the perovskite compound NdInO3 (stress-free, space group Pnma, pseudocubic axes a ≤ b ≤ c, single domain at 0 K and fixed strain) was studied in DFT (LDA) (remark: not checked against measurements), where its dielectric constant along a between fields of ±1 MV/cm equals 23.8, its induced polarization P_ind (1 MV/cm, E ∥ a) equals 2.02 μC cm⁻² and its capacitive energy density at an a-axis electric field of 1 MV/cm equals 1.00 J/cm³.